{"compound": "Cs2P2SO5", "space_group": "Imm2", "method": "DFT (r2SCAN)", "remark": "doubtful: the cell and its end members may not have kept one structure", "enthalpy of mixing ΔH_mix from the Immm end members CsPS3 and CsPO3 [meV per atom]": 39.91}